ordered W₀.₅Mo₀.₅S₂ in Pmma, #51, external pressure of 4 GPa by optB88-vdW → conduction-band effective mass 0.55 m₀